First-principles data

[PBEsol] Co (P6_3/mmc), step edge parallel to [-12-10] between (10-10) terraces, monolayer-high step on the unreconstructed (30-31) vicinal surface, 11.9 Å wide terraces with closely spaced top two planes, edge termination second lowest in PBEsol energy, with 6-fold coordinated Co as its least coordinated atom: lowering of the step energy by relaxation (per period) = 131 meV, number of missing neighbours per period (within 2.92 Å, beyond the terraces') = 3, step period = 2.45 Å, step height = 2.13 Å
[PBEsol] TiN (Fm-3m), close-packed step with a square microfacet (A-step) on the Ti termination of the (111) surface, unreconstructed single-height step, (223) vicinal with 12.0 Å terraces, PBEsol 2nd-most-stable edge at midpoint μ, minimum coordination 3 at Ti, surplus of 0.33 N atoms per period over bulk plus terraces: lowering of the step energy by relaxation (per period) = 226 meV, number of missing neighbours per period (within 2.53 Å, beyond the terraces') = 0.00, step period = 2.98 Å, step height = 2.43 Å
[PBEsol] NiSi2, open step edge parallel to [11-2] between (111) terraces, fluorite structure, unreconstructed, full Si-Ni-Si trilayer termination, single-layer step on vicinal (597), terrace width 13.3 Å, second most stable edge in PBEsol at midpoint chemical potentials, lowest-coordinated edge atom 5-fold Si, 1 excess Si per period relative to bulk and terraces: lowering of the step energy by relaxation (per period) = 372 meV, number of missing neighbours per period (within 2.80 Å, beyond the terraces') = 4, step period = 6.60 Å, step height = 3.11 Å